First-principles data

a free-standing (111) film of 5 cation layers cut from cubic (Fm-3m) HfO2, with 4 H2O taken up on each face per 44 Å² cell / r2SCAN+rVV10 (remark: not checked against measurements; the film left that phase as it relaxed, and what it became depends on the search) / cation-plane spacing d(1–2), numbered from the outermost plane, mean of top and bottom: 3.043 Å / cation-plane spacing d(2–3), numbered from the outermost plane, mean of top and bottom: 3.010 Å